At the r2SCAN with spin–orbit coupling level, Os(NH3)4(NO)Cl3 (I4mm, No. 107) shows a SOC-induced valence-band spin splitting of 0.00 meV, a spin splitting of the conduction band of 26 meV and a spin-splitting coefficient αCB of 0.12 eV Å. According to r²SCAN, Sr5PtAg2 (C2/c, No. 15) has an electric field gradient Vzz at Ag of -3.69 ×10²¹ V/m² and a (Vxx − Vyy)/Vzz at the Ag site of 0.63.